First-principles data

When La3SbSe6 [Pm] is calculated with r²SCAN+D4, the formation energy from the elements is -1.73 eV/atom.
We ran r²SCAN+rVV10 on BiCdO2Cl [I4mm] and found that its formation energy from the elements is -1.36 eV/atom.
In the lab, SnO (P4/nmm) shows a formation enthalpy of -283.3 kJ/mol (298 K). When SnO [R-3] is calculated with optB86b-vdW, the formation energy from the elements is -1.33 eV/atom.
We ran r²SCAN on NaMnTiF6 [P-31c] and found that its formation energy from the elements is -3.24 eV/atom.
When LiAu2TaS4 [P2/m] is calculated with HSE06+D3, the formation energy from the elements is -0.63 eV/atom.
We ran r²SCAN on TiFeH3 [P4mm] and found that its formation energy from the elements is -0.19 eV/atom.
When P4Se3S3Br6 [R3] is calculated with r²SCAN+D4, the formation energy from the elements is -0.25 eV/atom.
When GdPt2Sn [P6_3/mmc] is calculated with GGA-PBE, the formation energy from the elements is -0.97 eV/atom.